Computed values

wet-etch step in which aqueous OH⁻ breaks the Si-O bond of the SiO₂ cluster model Si(OH)F₂-OSiH₃, associative pathway, 3 additional explicit waters, etchant concentration 1 mol/L
functional: ωB97M-V/C-PCM//B3LYP-D4
remark: this method missed its lab check
activation free energy at 25 °C (largest rise from the reactants or any earlier minimum): 56.4 kJ mol⁻¹
log10 of the pseudo-first-order Eyring rate constant per bond in s⁻¹ at 25 °C and 1 mol/L etchant: 2.9

amorphous SiO₂ with a methylated surface, used as a model of SiOCH, having 2.8 Si-CH₃ and 1.4 OH per square nanometer, reaction Hhfac → hfac* + H* (by O-H scission, opening one of the surface's Si-O bonds; Hhfac = hexafluoroacetylacetone (enol)), 1.45 nm² periodic slab, gas held at 10 Pa
functional: transition-state theory on ωB97M-V//r2SCAN+rVV10
remark: r2SCAN+rVV10 missed its lab check on sticking probabilities; one patch of a glass that a learned potential made; the slab may have a lower form; with estimated vibrations
common logarithm of the forward reaction rate coefficient (per second, from the adsorbed state) at 250 °C: -4.3

amorphous oxide of In and Zn in the atomic ratio 1:1, O atom (bonded to 3 In and 1 Zn; 2.61 Å from the defect) at an O vacancy holding two H (charge 0; as two H on metals; the missing O was bonded to 3 In and 1 Zn; nearest metals Zn at 1.9 Å, In at 2.1 Å, In at 2.2 Å, In at 2.7 Å and Zn at 3.2 Å)
functional: DFT-r2SCAN
remark: not checked against measurements; a learned potential made the glass; with the core hole its sign may differ
initial-state O 1s core-level shift (CLS) from the mean O binding energy in the defect-free film: 0.16 eV
initial-state O 1s core-level shift (CLS) from the same atom's binding energy in the pristine structure: 0.23 eV

SiI₃N(C(CH₃)(NCH₃))(CH₃)_ad → Me-amd_ad + SiI₃_ad at the (011) surface of IrSi (Si-terminated, axis convention b < a < c), Me-amd: N,N'-dimethylacetamidinate
functional: harmonic transition-state theory on RPBE//rev-vdW-DF2
remark: a lower, chelated state may have been missed; the path may rise further; a lower path, on which other bonds change too, may exist; only an estimate, as no saddle converged; further bonds break past the saddle; the reactant is unbound in this method, so this means little
log10(k_f/s⁻¹) at 200 °C: 3.2
log10(k_f/s⁻¹) at 300 °C: 4.8
log10(k_f/s⁻¹) at 400 °C: 6.0

amorphous TiO2 with 4.1 OH per nm², reaction C6H11O* + H2 → C6H12O + H* at a full inhibitor layer of 3-hexyne (bound by hexyne + H* → C6H11*; 2.7 per nm²), 1.46 nm² cell, gas at 10 Pa
functional: transition-state theory on r2SCAN+rVV10
remark: this method missed its lab check on layers' densities and losses; one patch of a glass that a learned potential made
Arrhenius activation energy E_a with the adsorbed state as initial state, T = 250 °C: 1.48 eV
lg(A/s⁻¹) for the forward reaction of the adsorbed reactant, T = 250 °C: 10.1
common logarithm of the forward reaction rate coefficient (per second, from the adsorbed state) at 250 °C: -4.2
log10 of the reverse rate constant in s⁻¹ at 250 °C: 11.6
E_A (Arrhenius) for volatile product desorption at 250 °C: 0.79 eV
log10 of the product desorption prefactor in s⁻¹ (250 °C): 18.1

β-Si₃N₄(0001) (NH₂: 6.0 nm⁻², NH: 6.0 nm⁻²), band of the symmetric C-H stretch of CH3 bonded to C (mixed with the symmetric C-H stretch of CH2 bonded to two C; one mode per cell) at the reacting site after the step N-H* + Si(nPr)Cl3 → N-Si(nPr)Cl2* + HCl, lateral cell size 1.5 nm²
functional: DFT-PBEsol
remark: not checked against measurements; the product may have lower forms
absolute IR intensity A per cell (E-field perpendicular to the surface): 2.9 km/mol

Al at the coincidence interface of Ir(111) with bcc Ta(110), one solute per 0.77 nm² of interface, lattice-matched at 6:5 surface cells with a 19.5° twist, mismatch strain of 0.8% and -1.3% taken up by Ta
functional: DFT-r2SCAN
remark: this method missed its lab check; an idealized interface, with no sites tried inside the Ta; the conductor would break within itself first
Rice-Wang ΔW_sep per solute, solute retained on the cleaved Ta surface (< 0 embrittling): 1.52 eV
W_sep(segregated) − W_sep(clean), solute on the Ta free surface: 0.32 J/m2

PF₅(ads) on clean Cu(111), non-dissociative adsorption, θ = 1.14 nm⁻²
functional: r2SCAN+rVV10
remark: this method missed its lab check
E_slab+ads − E_slab − E_ads,free: -0.27 eV

gas-phase ion-pair formation e⁻ + n-C4H10 → nPr⁺ (rearranged) + CH3⁻ + e⁻, parent molecule: butane
functional: CCSD(T)//ωB97X-D3(BJ)
remark: not checked against measurements
thermochemical onset at 0 K: 10.98 eV

bond-breaking step SiH₄* → SiH₃* + H* on bromine-precovered molybdenum (110), 6.2 Br nm⁻², simulation cell of 1.12 nm² in the surface plane
functional: rev-vdW-DF2
remark: not checked against measurements; an adsorbed state may be short-lived; it may split as it lands
reaction energy with each species adsorbed separately: -0.78 eV

the aqueous equilibrium [Co(H2O)6]²⁺ + CN⁻ ⇌ [Co(CN)(H2O)5]⁺ + H2O, ligand, in any protonation state: cyanide
functional: ωB97M-V/C-PCM//B3LYP-D4 with no outer waters
remark: the same calculation in ωB97M-V/SMD missed its lab check
log10 of the stability constant at 25 °C: 10.6

glassy InGaZnO₄, Ga atom (bonded to 4 O; 3.74 Å from the defect) at an O vacancy holding two H (charge 0; as two H on metals; the missing O was bonded to 3 In and 1 Zn; nearest metals In at 1.8 Å, Zn at 2.0 Å, In at 2.2 Å, In at 2.6 Å and Ga at 3.5 Å)
functional: HSE06 on r2SCAN geometries
remark: such values missed their lab check; a learned potential made the glass; includes a lasting rearrangement of the glass
NQCC C_Q for Ga-71: -26.5 MHz

amorphous Al₂O₃ surface at a coverage of 7.2 OH per nm², C atom (in CH3; bonded to 3 H, and to Al of the surface) of reacted InMe3 (split into C2H6In (on O) and CH3 (on Al)), surface coverage 0.90 nm⁻²
functional: HSE06 ΔSCF on r2SCAN+rVV10 geometries
remark: its lab check passed, but had no case like this; one small patch, and a learned potential made the glass; the surface is metastable, as it has a lower form; other products may be lower
binding energy E_b of the carbon 1s level with respect to the vacuum level of the surface without adsorbates (calibrated to one measured line): 287.91 eV

[Zn(NH₃)₂(OH)(H₂O)₂]⁺ in aqueous solution, singlet, trigonal-bipyramidal structure
functional: ωB97M-V/SMD//B3LYP-D4 with no outer waters
orbital energy of the HOMO: -10.078 eV
lowest virtual orbital energy ε_L (possibly a diffuse state): 0.612 eV
continuum solvation energy: -362.6 kJ mol⁻¹
electric dipole moment μ (centre-of-mass origin): 12.71 D

scandium–gold neutral-atom pair in isolation, lowest electronic state found, relative to the separated-atom limit
functional: scalar-relativistic r2SCAN
remark: not checked against measurements
potential energy of interaction with the atoms 1.3 Å apart: 38.84 eV
potential energy of interaction with the atoms 1.4 Å apart: 24.48 eV
potential energy of interaction with the atoms 1.5 Å apart: 15.00 eV
potential energy of interaction with the atoms 1.6 Å apart: 8.850 eV
potential energy of interaction with the atoms 1.8 Å apart: 1.819 eV
potential energy of interaction with the atoms 2 Å apart: -1.343 eV

gas-phase dissociative ionization e⁻ + ZrF(NMe2) → ZrF + NMe2⁺ + 2 e⁻
functional: B2GP-PLYP-D3(BJ)//ωB97X-D3(BJ)
remark: not checked against measurements; a ground state's spin is unsure; spin-contaminated; the ion is taken intact, though it has a lower isomer
thermochemical onset at 0 K: 12.72 eV

the aqueous cleavage of the Si-Ge bond of SiH2(GeH3)-GeH3 (a cluster model of SiGe) by OH⁻ with N(CH3)4⁺, 3 further explicit waters, etchant at 1 mol/L, its parts already together, associative path
functional: ωB97M-V/C-PCM//B3LYP-D4
remark: this method missed its lab check; no saddle was found, so a constrained structure stands in for it
Gibbs energy of the Si–Ge cleavage transition state (TS2) at 25 °C measured from the reactants at infinite separation: 17.3 kJ mol⁻¹

substitutional Ir on the Hf site in amorphous Hf₄₁Si₁₁N₄₈, averaged over the different sites
functional: RPBE on r2SCAN geometries
remark: not checked against measurements; a learned potential made the glass
substitutional defect formation energy (bulk Ir and bulk Hf reservoirs): 2.43 eV

amorphous oxide with a metal composition of In:Ga:Zn = 2:1:1, O atom (bonded to 2 In, 1 Ga and 1 Zn at 1.90 to 2.32 Å), pristine structure from quench run 2
functional: LAK on r2SCAN geometries
remark: such values missed their lab check; a learned potential made the glass
¹⁷O QCC (C_Q): -1.92 MHz

clean Si(001)-2×1 with a single Ga atom at the nearest non-bonded equivalent surface site, reaction GeH4(g) → GeH3* + H* (dissociative adsorption) at the two atoms of one dimer (bare Si and bare Si), 2.36 nm² slab cell
functional: r2SCAN+rVV10
new Ge-Si bond length in the product: 2.37 Å
new H-Si bond length in the product: 1.49 Å

electron-impact ion-pair formation from gas-phase SiF₃(NH₂) giving SiF₂(NH₂)⁺ and F⁻
functional: B2GP-PLYP-D3(BJ)//ωB97X-D3(BJ)
remark: not checked against measurements
thermochemical onset at 0 K: 11.13 eV

bixbyite yttrium oxide, vacancy on the yttrium sublattice (V_Y), charge -2, spin 1/2, on the Y site with 6 O at a mean 2.28 Å, about C1 symmetry, nucleus: Y with 6 O at 2.11 to 2.41 Å, 2.41 Å from the atom with the most spin
functional: DFT-HSE06
remark: this charge is never the stable one; the isotropic part lacks core polarization
⁸⁹Y principal hyperfine coupling constant (smallest in magnitude): 3.94 MHz
⁸⁹Y HFC principal value (middle in magnitude): 5.79 MHz
largest-magnitude principal value of the ⁸⁹Y hyperfine tensor: 6.16 MHz

bare, unpassivated NiSi(010) (space group No. 62, Pnma setting, b shortest), surface Ni atom (bonded to H and 4 Si, and to Si of the adsorbate; 0.2 Å above the adsorbate-free surface's top heavy atom; one of 2 alike) beside intact adsorbed Si2H6, surface coverage 0.89 nm⁻²
functional: r2SCAN ΔSCF on r2SCAN+rVV10 geometries
remark: its lab check passed, but had no case like this; the thin slab distorts; the surface is metastable, as it has a lower form; its calibration, in a metal, may not carry over; at best metastable, as a reacted form is lower
BE(Ni 2p3/2) relative to the Fermi edge with single-line experimental calibration: 853.47 eV

gaseous WF5(NH2), name: amidopentafluorotungsten
functional: binary-encounter-Bethe (BEB) theory on Hartree-Fock orbitals with an ωB97M-V threshold
remark: not checked against measurements; Hartree-Fock's electronic state may differ from DFT's
maximum total electron ionization cross section σ_max: 10.0 Å²
incident electron energy at maximum ionization cross section: 118 eV

Ta₂O₅ with an amorphous structure, one Ar atom
functional: PBE0-D3(BJ) on r2SCAN+rVV10 geometries
remark: not checked against measurements; a learned potential made the glass
solution energy E_sol at the lowest-energy site (gas-phase reference, negative = bound, median over 5 simulation cells): 0.31 eV

wurtzite AlN with In on 16.7% of the cation sites, (0001) film at +3% biaxial strain, one quasi-random Al40In8N48 cell
functional: r2SCAN+rVV10
effective CN of Al: 4.0
average bond length of Al: 1.928 Å
effective CN of In: 4.0
average bond length of In: 2.146 Å
effective CN of N: 3.8
average bond length of N: 1.946 Å

Si₀.₅Ge₀.₅ (001) surface, 2×1 reconstruction, no adsorbates, reaction Si2H6(g) → Si2H5* + H* (dissociative adsorption) at the two atoms of one dimer (bare Si and bare Si), 2.46 nm² slab cell
functional: rev-vdW-DF2//r2SCAN+rVV10
remark: not checked against measurements; one random arrangement of the alloy
adsorption energy before reaction, E(adsorbed) − E(separated): -0.57 eV
ΔE_rxn from the separated reactants to the product: -2.15 eV

P substituting for Co at the Σ5 (310)[001] symmetric tilt grain boundary in fluorite CoSi2, areal solute density 1.12 atoms/nm²
functional: DFT-PBEsol
remark: not checked against measurements; a lower structure may exist
segregation energy from the same sort of site in bulk CoSi₂ (negative if bound) at the most stable site: -0.57 eV

Cu adatom on freestanding h-BN (monolayer) with a four-atom pore, made by removing one N and its three neighbours, with all 6 rim atoms replaced by O
functional: RPBE on r2SCAN+rVV10 geometries
remark: not checked against measurements
penetration barrier through the sheet from the landing site: 0.72 eV

the aqueous cleavage of the In-N bond of In(OH)2(H2O)-NH2 (a cluster model of InN) by HF, 3 further explicit waters, etchant at 1 mol/L, a path on which the metal first binds the new group
functional: B3LYP-D4/C-PCM
remark: this method missed its lab check; the metal has fewer neighbors than in many solids, so may react far more easily than its film; the metal may hold too few waters; ωB97M-V's barriers on metals are below measured ones
free energy rise between the two structures that determine the ωB97M-V barrier (25 °C): 51.2 kJ mol⁻¹

isolated slab with 8 metal-atom layers built from bulk ferroelectric Pca21 Hf₀.₅Zr₀.₅O₂ in the (011) orientation, polar axis c, Hf and Zr in alternate planes, at -3% biaxial strain, bare, faces named by its polarization as cut
functional: r2SCAN+rVV10
remark: not checked against measurements; the film left that phase as it relaxed, and what it became depends on the search
average M–O_3c bond length on the positive polar face: 2.12 Å
mean Bader charge q_B of μ_3-O at the surface on the positive side of the polarization: -1.31 e

Si(100)-(2×1), with one F on each dimer atom, etch step (*Si)2(*SiF)CF → the surface without it + CF2(g) (CF2 leaving, with its neighbour's F; C in place of the reacting Si atom), 1.18 nm² cell
functional: RPBE//r2SCAN+rVV10
remark: r2SCAN+rVV10 missed its lab check on barriers; for the first to leave a perfect terrace; the products lie above the transition state; the saddle covers only part of the step
ΔE‡: 4.38 eV
overall barrier height (greatest energy of any state above any preceding one, desorption steps included): 5.43 eV